DFT results

According to r²SCAN, BaYGe4N7 (P63mc) has a rms displacement at 298 K (Ba, c) of 0.084 Å, a rms displacement at 298 K (Ba, perpendicular to c) of 0.086 Å, a rms displacement at 298 K (Y, c) of 0.060 Å, a rms displacement at 298 K (Y, perpendicular to c) of 0.062 Å, a rms displacement at 298 K (Ge, c) of 0.058 Å and a rms displacement at 298 K (Ge, perpendicular to c) of 0.058 Å.

At the r²SCAN level, Ca(HF2)2 (calcium hydrogen difluoride) (Fddd) shows a rms displacement at 298 K (F, a) of 0.110 Å, a rms displacement at 298 K (F, b) of 0.129 Å and a rms displacement at 298 K (F, c) of 0.150 Å.

At the r2SCAN+U level, Ni2Co(PO4)2 (P21) shows a rms displacement at 298 K (Ni, a) of 0.076 Å, a rms displacement at 298 K (Ni, b) of 0.068 Å, a rms displacement at 298 K (Ni, c) of 0.071 Å, a rms displacement at 298 K (Co, a) of 0.073 Å, a rms displacement at 298 K (Co, b) of 0.078 Å and a rms displacement at 298 K (Co, c) of 0.071 Å.

According to r²SCAN, AgBF4 (silver tetrafluoroborate) (Pnma) has a rms displacement at 298 K (F, a) of 0.174 Å, a rms displacement at 298 K (F, b) of 0.191 Å and a rms displacement at 298 K (F, c) of 0.178 Å.